Simulation summary

At the DD-r2SCANH level, BaSrCuAsO (Pm, #6) shows a calculated band gap of 1.45 eV.

According to evGW0@r2SCAN, CoI3 (R-3, #148) has a calculated band gap of 2.12 eV.